First-principles data

According to HSE06, hexagonal lanthanum oxide has a computed minimum direct band gap of 5.402 eV. Experiment gives La2O3 (C-form, Ia-3) an optical gap of 5.6 eV (film, onset of strong absorption, UV absorption edge).
At the HSE06 level, wurtzite AlSb [P63mc] shows a computed minimum direct band gap of 1.502 eV. When AlSb (cubic) is measured, the smallest direct gap is 2.3 eV (4.2 K, at the Γ point).
At the PBE level, Ba1 O6 Sr1 Zr2 [P4/mmm] (at 3 GPa) shows a computed minimum direct band gap of 3.474 eV.
At the HSE06@PBE level, As3 I1 Zn2 [C2/c] (+0.75% axial strain in the [010] direction) shows a computed minimum direct band gap of 1.886 eV.